r2SCAN+rVV10 run on BiPtSr (I4₁md) finished: bandwidth of hyperbolic dispersion = 0.00 eV, interband ε2 averaged over 800–2500 nm = 19